Calculated properties

According to hybrid DFT (HSE06), a Hf–Ti defect pair (Hf_{Al}–Ti_{Al}) in AlN (lowest-energy configuration for each charge state) (remark: its two charges lie on unlike sites or axes; not checked against measurements) has a transition level ε(+1/0) measured from the VBM of 4.14 eV, a pressure derivative of the (+1/0) level position above the valence-band maximum of 12 meV/GPa and a d(E_C − E_T)/dp, +1/0 level of 32 meV/GPa.

According to r2SCAN with semicore states, an O atom (bonded to 3 In and 1 Zn at 1.99 to 2.23 Å) in amorphous indium zinc oxide with an atomic In:Zn ratio of 2:1 (pristine, quenched model 6) (remark: such values missed their lab check; a learned potential made the glass) has a ¹⁷O C_Q of 3.59 MHz.